First-principles data

amorphous In-Ga-Zn oxide (In:Ga:Zn = 2:1:3), Zn atom (neighbours O at 1.92, 1.96 and 1.99 Å; H at 1.65 Å; nearest metal Zn at 2.59 Å; 1.65 Å from the defect) at interstitial H (charge -1; as H on metal; nearest metals Zn at 1.6 Å, Zn at 1.7 Å, Ga at 2.5 Å, Zn at 2.5 Å and Ga at 3.0 Å)
functional: HSE06 ΔSCF on r2SCAN geometries
remark: not checked against measurements; a learned potential made the glass; usually not the lowest form at this charge; without the cell's charged background, about 0.2 eV higher per unit of positive charge
Zn 2p BE shift vs. mean Zn BE of the defect-free film: 0.28 eV